Computed values

We ran TASK on CsBiSSe in R3m (-0.8% (0001) biaxial strain) and found that its orientationally averaged effective hole mass (harmonic average) is 0.845 m_e. When ZrPtNi3Pd in Cm (Cm-ordered, unlike-pair fraction 33%) is calculated with EAM (force field), the volume is 13.8 Å³ per atom. When Cu2FeSnS4 in I-42m is calculated with PBEsol (remark: not the ground state), the crystallographic density D_x is 4.688 g/cm³, the avg. NN distance r_NN is 2.281 Å, the lattice constant a is 5.384 Å, the cell parameter along the c axis is 10.51 Å and the avg. NN distance at the Fe site (4 neighbors) is 2.246 Å. In experiments on it, the density is 4.4 g/cm³ (stannite, mineral specific gravity) and a = 5.47, c = 10.74 Å (stannite). We ran HSE06 on 8H-SiC in P63mc (-1.6% (11-20) biaxial strain) and found that its calculated energy band gap is 2.49 eV. When unstrained SiC (8H, P63mc) is measured, the band gap is 2.86 eV (indirect, exciton gap). When Zr2FeRh in Cmmm is calculated with r2SCAN, the magnetic moment per atom is 0.23 μB per atom. When TiNb5Ga2C2 in Amm2 is calculated with PBEsol, the ΔH_f is -0.60 eV atom⁻¹. When Gd2Zn2Cu in C2/m is calculated with r2SCAN (remark: doubtful: it relaxed to a cell whose proportions differ from the given one's by over 8%; without LO-TO splitting), the highest Γ-point phonon frequency is 201 cm-1. We ran PBEsol on Pu2O3 in P-3m1 and found that its lattice constant a is 3.723 Å, its cell parameter along the c axis is 5.834 Å, its crystallographic density D_x is 12.71 g/cm³ and its avg. NN distance r_NN is 2.318 Å. As measured, it has a = 3.84, c = 5.957 Å (A-type rare earth oxide) and a density of 11.47 g/cm³ (β, hexagonal).